First-principles data

Compound; Symmetry; Case; Method; Remark; Result
GaPdPt2Sc4; R-3m, #166; -; DFT (PBEsol); without LO-TO splitting; highest optical phonon frequency at Γ 243 cm-1
CGaV2; P6_3/mmc, #194; (10-10) in-plane biaxial strain of +1.2%; HSEsol; -; volume per atom 11.5 Å³ per atom
O7Si2VZr; C2, #5; ferromagnetic (001) planes stacked antiferromagnetically; DFT (PBEsol); -; volume per atom 11.6 Å³ per atom
C28H24N2O4S4; P-1, #2; under an applied pressure of 1.5 GPa; HSEsol; -; calculated bandgap 1.52 eV
C3H5N3O8; Cmc21; -1.5% biaxial strain in the (001) plane; r2SCAN+D3(BJ); -; "E(ε) − E(0) 0.581 meV per atom; half-trace of the in-plane stress tensor (compression negative) -0.569 GPa"
Al4Ca5Sn; P4/mmm, #123; -; r2SCAN-L; doubtful: it includes the strain energy of another functional's geometry; ΔEf -0.30 eV atom⁻¹
CaH2Te2; P-3m1, #164; -; r2SCAN+rVV10; -; "density 3.644 g/cm³; mean distance to the closest neighbouring atom 1.963 angstrom; unit-cell edge length a 4.889 angstrom; unit-cell parameter c 6.544 angstrom; average first-shell bond length around the Te site 1.657 angstrom"
Pd2PtGa2; C2; -; HSE06 hybrid DFT; -; ΔEf -0.68 eV atom⁻¹
CaMgRh2Si2; P-3m1, #164; -; PET-OMat-S (machine-learned potential); -; "elastic constant C44 38.74 GPa; Poisson's ratio νH in the Hill approximation 0.257; polycrystalline longitudinal elastic wave velocity vl 5.441 km s⁻¹; speed of sound (shear waves, polycrystal) 3.114 km s⁻¹; elastic Debye temperature θD 394.6 K"
LaFeCN; P4/nmm; at 5 GPa; r2SCAN meta-GGA; -; "unit-cell edge length a 3.592 angstrom; unit-cell parameter c 7.367 angstrom; density 7.713 g/cm³; mean distance to the closest neighbouring atom 1.877 angstrom; minimum first-shell distance around Fe 2.045 angstrom; longest Fe bond length in the first coordination shell 2.045 angstrom"
AsLaNNi2; Cmcm, #63; -; PET-OMat-S (machine-learned potential); -; volume per atom 14.8 Å³ per atom
In3O6Sn2Ti; C2/c, #15; -; vdW-DF2; -; N(E) within ~0.4 eV of EF 0.234 states/eV per atom